Calculated properties

magnesium chromium arsenide (Mg₅CrAs₄) (P3m1) by r2SCAN+rVV10 => enthalpy of formation -0.64 eV atom⁻¹
ZrSi₂N₄ (Cc) by DFT (r2SCAN) => mean atomic volume 12.3 Å³ per atom
iron aluminum carbide (Fe₆Al₂C) (I4/mmm) by DFT (r2SCAN) => ρ_calc 6.48 g/cm³, cohesion energy 4.81 eV atom⁻¹, total DOS at the Fermi energy 0.788 per eV per atom
CdZn₂TeSe₂ (Cc) by hybrid DFT (HSE06) => calculated energy band gap 2.03 eV
ZnIn₂SiN₄ (Pna2₁) by DFT (r2SCAN) => mean atomic volume 12.7 Å³ per atom
titanium indium oxide (Ti₉In₃O₂) (C2/m) by DFT (r2SCAN) => mean atomic volume 15.7 Å³ per atom
CuCoO2 (P-1) by r2SCAN+U => maximum local moment m_max 2.77 Bohr magnetons, magnetisation μ_0M 0.08 T, energy gain of the FM state over the most stable alternative spin configuration -40 meV per magnetic atom
WBi intermetallic (Pnma) by r2SCAN+rVV10 => magnetic moment per atom 0.00 μB per atom